Calculated properties

We ran r2SCAN meta-GGA on Zr2ON2 (P1, No. 1) and found that its minimum Zr–N interatomic distance is 2.10 Å and its minimum Zr–O interatomic distance is 2.12 Å. We ran r²SCAN+rVV10 on C4H16B2N2 (P-1, No. 2) and found that its minimum C–H interatomic distance is 1.09 Å, its minimum H–B interatomic distance is 1.21 Å and its minimum C–N interatomic distance is 1.47 Å. We ran r2SCAN meta-GGA on NbRh2Pt6 intermetallic (P42/mnm, No. 136) and found that its minimum Rh–Pt interatomic distance is 2.70 Å, its minimum Nb–Rh interatomic distance is 2.72 Å and its minimum Nb–Pt interatomic distance is 2.74 Å. When the sodium lanthanum chloride Na3La5Cl18 (P-6, No. 174) is calculated with r²SCAN+rVV10, the minimum Na–Cl interatomic distance is 2.71 Å and the minimum La–Cl interatomic distance is 2.90 Å. We ran r2SCAN meta-GGA on the yttrium tungsten nitride YWN3 (Pmc21, No. 26) and found that its minimum W–N interatomic distance is 1.80 Å and its minimum Y–N interatomic distance is 2.31 Å. When the lithium neptunium plutonium nitride Li2NpPuN4 (I-4m2, No. 119) is calculated with r2SCAN meta-GGA, the minimum Np–N interatomic distance is 2.16 Å, the minimum Li–N interatomic distance is 2.20 Å and the minimum Pu–N interatomic distance is 2.26 Å. We ran r2SCAN meta-GGA on Sr2LaZn6 intermetallic (P6/mmm, No. 191) and found that its NN Zn–Zn separation is 2.60 Å, its minimum La–Zn interatomic distance is 3.32 Å and its minimum Sr–Zn interatomic distance is 3.32 Å. When Tc3Pt intermetallic (P63/mmc, No. 194) is calculated with r2SCAN meta-GGA, the NN Tc–Tc separation is 2.60 Å and the minimum Tc–Pt interatomic distance is 2.75 Å.